Simulation summary

* wurtzite AlN, V$_{\mathrm{N}}$–Zr$_{\mathrm{Al}}$ center, charge +1, spin 1/2, about Cs symmetry, nucleus: Al with 4 N at 1.89 to 1.90 Å, 3.19 Å from the atom with the most spin: DFT-HSE06 (remark: the isotropic part lacks core polarization) smallest-magnitude principal component of A(²⁷Al) 8.80 MHz, intermediate-magnitude principal value of the ²⁷Al hyperfine tensor 9.66 MHz, ²⁷Al principal hyperfine constant A$_{ii}$ (largest in magnitude) 11.9 MHz
* alpha-Al2O3 (R-3c), Os on Al's site, charge -2, spin 1/2, about C1 symmetry, nucleus: Al with 6 O at 1.79 to 2.15 Å, 2.59 Å from the atom with the most spin: DFT-HSE06 (remark: this charge is never the stable one; the isotropic part lacks core polarization) smallest-magnitude principal component of A(²⁷Al) 24.0 MHz, intermediate-magnitude principal value of the ²⁷Al hyperfine tensor 24.2 MHz, ²⁷Al principal hyperfine constant A$_{ii}$ (largest in magnitude) 32.0 MHz